r²SCAN+DMFT at 600 K with a fixed double counting run on Fe2VSi (space group Fm-3m), double counting: fixed, bands: r2scan, kelvin: 600 (remark: with mostly assumed scattering) finished: paramagnet's electronic thermal conductivity at 600 K by DMFT = 12.8 W/(m K)